| formula | space group | method | result | lab value |
|---|---|---|---|---|
| Cs2KMg2Br7 | I4/mmm | r2SCAN+rVV10 shifted to the HSE06 gap | energy at which direct absorption first reaches 1 per micrometre 4.88 eV; theoretical onset–gap separation (E<sub>onset</sub> − E<sub>gap</sub>) 0.39 eV; energy at which direct absorption first reaches 10 per micrometre 6.23 eV; direct contribution to the absorption coefficient at 589 nm 0.00 per μm; η<sub>max</sub> of an ideal 0.5 μm thick solar cell (direct transitions only) 0.0 % | - |
| Sc6CoIn2 | P-62m | DFT-r2SCAN | scandium 3d occupation number per atom 1.8; Sc 3d-band center vs. E<sub>F</sub> (occupied states) -1.25 eV; cobalt 3d occupation number per atom 7.9; Co 3d-band center vs. E<sub>F</sub> (occupied states) -1.86 eV; indium 5s occupation number per atom 1.3; In 5s-band center vs. E<sub>F</sub> (occupied states) -5.72 eV | - |
| cubic Cs<sub>2</sub>AgBiBr<sub>6</sub> | - | r2SCAN+rVV10 | electric field gradient (EFG) V<sub>zz</sub> at cesium nuclei 0.00 ×10²¹ V/m²; electric field gradient (EFG) V<sub>zz</sub> at silver nuclei 0.00 ×10²¹ V/m²; electric field gradient (EFG) V<sub>zz</sub> at bismuth nuclei 0.00 ×10²¹ V/m²; electric field gradient (EFG) V<sub>zz</sub> at bromine nuclei 27.4 ×10²¹ V/m²; EFG asymmetry (Br) 0.00; absolute value of eQV_zz/h at the bromine nucleus 204 MHz | - |
| monoclinic Ni<sub>2</sub>ZrTe<sub>3</sub> | P2<sub>1</sub>/m, no. 11 | r2SCAN+rVV10 | ⟨V<sub>Bader</sub>⟩(Ni) 13.8 Å^3; ⟨V<sub>Bader</sub>⟩(Zr) 14.3 Å^3; ⟨V<sub>Bader</sub>⟩(Te) 34.0 Å^3 | - |
| Sr3AgAl4 | Pmmn | DFT-r2SCAN | shortest Ag–Al bond length 2.69 Å; distance between nearest aluminum atoms 2.69 Å; shortest Sr–Ag bond length 3.09 Å | - |
| Bi6Cr2O15 | Ccc2 | DFT-HSE06 | theoretical energy band gap 3.43 eV | - |
| hexagonal Hf<sub>3</sub>Ni<sub>2</sub>IrGa<sub>3</sub> | P-62m, no. 189 | DFT-r2SCAN | hafnium 5d occupation number per atom 3.0; Hf 5d-band center vs. E<sub>F</sub> (occupied states) -2.62 eV; nickel 3d occupation number per atom 8.8; Ni 3d-band center vs. E<sub>F</sub> (occupied states) -2.35 eV; iridium 5d occupation number per atom 8.0; Ir 5d-band center vs. E<sub>F</sub> (occupied states) -3.09 eV | - |
| rhombohedral K<sub>6</sub>TeO<sub>6</sub> | R-3, no. 148 | DFT-r2SCAN | m<sub>h</sub>* (ab plane) 12 mₑ; hole effective mass along [001] 24 mₑ | - |
| Ba4MgTa10O30 | Imm2 | DFT-r2SCAN | dE_g/dP 19.1 meV/GPa; theoretical band gap volume deformation potential -3.15 eV; K 165 GPa | - |
| Li(H2SeO3)(HSeO3) | Pc | DFT-HSE06 | theoretical energy band gap 5.86 eV | optical gap = 4.9 eV (single crystal, 293 K, optical absorption edge) |
| tetragonal Nd<sub>10</sub>S<sub>19</sub> | P4<sub>2</sub>/n, no. 86 | r2SCAN shifted to the HSE06 gap | ordinary index n<sub>o</sub> at 589 nm (E ⊥ c) 3.15; refractive index along the c axis at 589 nm 2.84 | - |
| trigonal Ba<sub>3</sub>Lu<sub>2</sub>MoO<sub>9</sub> | P-3m1, no. 164 | DFT-r2SCAN | ab-plane effective electron mass 1.2 mₑ; electron effective mass along c 2.0 mₑ | - |
| CeNiBeP2 | I-4m2 | DFT-r2SCAN | formation energy from the elements -0.96 eV per atom | - |
| Li2MgMnF6 | R3 | r2SCAN+U | hull distance 19 meV atom⁻¹; density 3.29 g/cc | - |
| tetragonal Hf<sub>2</sub>Ni<sub>3</sub>Au | P4mm, no. 99 | DFT-r2SCAN | reflectivity for light of wavelength 450 nm 46 %; reflectivity for light of wavelength 550 nm 40 %; reflectivity for light of wavelength 633 nm 40 %; reflectivity for light of wavelength 650 nm 40 % | - |
| orthorhombic Ba<sub>2</sub>GaSi<sub>3</sub> | Fmmm, no. 69 | DFT-r2SCAN | electric field gradient (EFG) V<sub>zz</sub> at gallium nuclei -1.34 ×10²¹ V/m²; EFG asymmetry (Ga) 0.13; absolute value of eQV_zz/h at the gallium nucleus 5.56 MHz; highest pure quadrupole resonance frequency of gallium 2.79 MHz | - |
| Sc2MgC | R-3m | DFT-r2SCAN | d ln M/d ln V 0.70; K 66.2 GPa | - |
| Na3ThBr7 | Cm | r2SCAN+rVV10 shifted to the HSE06 gap | long-wavelength refractive index 1.75; optical permittivity ε<sub>opt</sub> 3.07; index of refraction n for 589 nm light 1.79; long-wavelength birefringence 0.006; refractive-index anisotropy at 589 nm 0.007; ν<sub>d</sub> 29 | - |
| monoclinic YTi<sub>2</sub>TaO<sub>8</sub> | C2/m, no. 12 | DFT-r2SCAN | oxygen 2p occupation number per atom 4.9; DOS-weighted average of E − E<sub>VBM</sub> over occupied O 2p states -2.57 eV | - |
| Ti8CoNi3 | P4/mmm | DFT-r2SCAN | formation energy from the elements -0.27 eV per atom | - |
| orthorhombic Mo<sub>2</sub>RhIr | Pmm2, no. 25 | DFT-r2SCAN | electric field gradient (EFG) V<sub>zz</sub> at rhodium nuclei 2.93 ×10²¹ V/m²; EFG asymmetry (Rh) 0.74 | - |
| AcSnH | Cmcm | DFT-r2SCAN | ⟨V<sub>Bader</sub>⟩(Ac) 26.4 Å^3; ⟨V<sub>Bader</sub>⟩(Sn) 34.3 Å^3; ⟨V<sub>Bader</sub>⟩(H) 9.8 Å^3 | - |
| cubic Na<sub>10</sub>SrSn<sub>12</sub> | I-43m, no. 217 | DFT-r2SCAN | elastic tensor component C<sub>11</sub> 34.1 GPa; elastic tensor component C<sub>12</sub> 17.7 GPa; elastic tensor component C<sub>44</sub> 16.2 GPa | - |
| hexagonal Ti<sub>4</sub>Ga<sub>3</sub> | P6<sub>3</sub>/m, no. 176 | DFT-r2SCAN | mean imaginary dielectric constant ε₂ due to interband transitions at wavelengths of 800 to 2500 nm 40 | - |